At the PET-OMAD-S (machine-learned potential) level, AuPd2RhSc4 in R-3m shows a formation energy of -0.90 eV/atom.
At the SevenNet-0 (machine-learned potential) level, Mg6SnO8 in Fm-3m shows a formation energy of -2.46 eV/atom.
At the PBEsol level, AuAg3Ti3 in Cmcm shows a formation energy of -0.16 eV/atom.
At the HISS level, the (11-20) face of LiSbO3 (lithium antimonate) in R-3c (7.8 Å thick layer) shows an ionization potential (IP) of 9.30 eV.
At the PBEsol level, a neutral missing Ga atom in GaZn2CuSe4 in R3m (32 atoms per supercell) shows a mean outward relaxation of the nearest neighbours around the defect of -0.185 Å and a largest displacement of a host atom of 0.257 Å.
According to r²SCAN, the (110) face of Al3Ru2 in I4/mmm (4.3 Å thick layer) has an electronic DOS in a window of about ±0.2 eV centered on the Fermi energy of 0.811 states/eV per atom.
According to PBEsol, the (10-10) face of In3CuPd2La3 in P-62m (13.2 Å thick layer) has an electronic DOS in a window of about ±0.2 eV centered on the Fermi energy of 0.803 states/eV per atom.
According to PBEsol, the neutral O interstitial in AuPd in C2/m (supercell size: 36 atoms, chemical potential limit: Pd-rich) has a formation energy E_f of 1.28 eV.
At the r2SCAN+D3(BJ) level, the (110) face of VTiO4 in I41md (11.4 Å thick layer) shows an electron affinity χ of 5.63 eV.
According to SOGGA, Ge2Sn2SeTe3 in P4mm has a calculated band gap of 0.00 eV.
At the LDA level, ordered Sn0.5Ge0.5Te in C2 shows a calculated energy gap between occupied and unoccupied states of 0.000 eV.
According to r²SCAN, a vanadium-on-Pb substitution in PbSe2 (lead diselenide) in I4/mcm (12.5% V doping) has a total spin magnetic moment of the cell of 3 μB and a highest spin magnetic moment among all atomic sites of 2.557 μB.
According to PET-OMat-S (machine-learned potential), a neutral La antisite on the Ru site in RuNiLaGe2 in I-4m2 (25-atom cell, chemical potentials of the pure elements) has a formation energy E_f of 1.95 eV.
According to HSE06, the (100) face of Cu2NiSi in I-4m2 (3.6 Å thick layer) (remark: doubtful: it includes the strain energy of another functional's geometry) has a surface energy per unit area of 1.28 J/m².
At the PBEsol level, a Cd-on-Au substitution (site 1 of 2) in BiAg3Au4 in Pmma (1 out of 16) shows a substitution energy E_sub of -0.12 eV.
According to HSE06, InGaAl4Sb6 in Cm has an average distance d_avg from Sb to the 4 nearest atoms of 2.697 Å.
At the PBEsol level, YPt2Pd in P4/mmm shows an electronic DOS in a window of about ±0.4 eV centered on the Fermi energy of 0.672 states/eV per atom.
According to r²SCAN, a Pt-on-Rh substitution (site 2 of 4) in InRh8Ca3 in R3m (1 out of 32) has an electronic DOS in a window of about ±0.4 eV centered on the Fermi energy of 0.915 states/eV per atom.
According to HSE12s, ZrAg2Cl6 in R-3 has a calculated lowest direct band-gap energy E_dir of 4.439 eV.
According to HISS, the (110) face of ordered PdIn0.5Al0.5 in P4/mmm (17.3 Å thick layer) has an electronic DOS in a window of about ±0.2 eV centered on the Fermi energy of 0.256 states/eV per atom.
At the r²SCAN level, the neutral N interstitial in PtCo6Ir in P-6m2 (24 atoms per supercell) shows an electronic DOS in a window of about ±0.4 eV centered on the Fermi energy of 0.752 states/eV per atom, a spin polarization around the Fermi energy of -55.39 % and a highest spin magnetic moment among all atomic sites of 2.026 μB.
At the r²SCAN level, Al3MnBa in Pm-3m shows a V/N of 21.5 Å³/atom.
According to r²SCAN, the (110) face of ordered Ga0.5Al0.5Sb in I-42d (13.0 Å thick layer) has an electron affinity χ of 4.00 eV.
At the r²SCAN level, a neutral missing Ni atom (14-fold site) in Al4Ni2CoIr in I4mm (32 atoms per supercell) shows an electronic DOS in a window of about ±0.4 eV centered on the Fermi energy of 0.345 states/eV per atom, a spin polarization around the Fermi energy of -2.89 %, a total spin magnetic moment of the cell of 5.904 μB and a highest spin magnetic moment among all atomic sites of 1.198 μB.
At the r²SCAN level, NbPd12Al3 in P4/mmm shows a lattice parameter along the a axis of 3.901 Å and a length of lattice vector c of 15.50 Å.
At the BEEF-vdW level, the (110) face of Mo5Nb4Ti in P4/mmm (9.0 Å thick layer) shows an E_vac − E_F of 4.61 eV.
According to PBEsol, ScNaS2 in R-3m has a formation energy of -1.80 eV/atom.
According to HLE17, Bi substituting for Sb in MgPd2Sb in Fm-3m (1 in 8) has an electronic DOS in a window of about ±0.4 eV centered on the Fermi energy of 0.293 states/eV per atom.
According to LDA, a neutral missing Zn atom in Zn2PBr in I-42d (32-atom cell, chemical potentials of the pure elements) (remark: doubtful: it includes the strain energy of another functional's geometry) has a formation energy E_f of 1.79 eV.
According to r²SCAN, the (100) face of BiKO2 in C2/c (9.6 Å thick layer) has an ionization potential (IP) of 5.49 eV.
According to r²SCAN, AgYBaTe3 in Cmcm has an E_onset (α = 10 μm⁻¹) of 2.589 eV, a reflectance at 589 nm of 29.34 %, a refractive index at 589 nm of 3.356, an extinction coefficient k at 589 nm of 0.144, a refractive index at 193 nm of 1.526 and an extinction coefficient k at 193 nm of 1.881.
According to r2SCAN+rVV10, a sheet of MoTe2 in P-6m2 (2 layers) has a mean nearest-neighbour (NN) spacing of 2.720 Å, a separation of the outermost nuclei along the surface normal of 10.86 Å and a mean interlayer distance of 7.271 Å.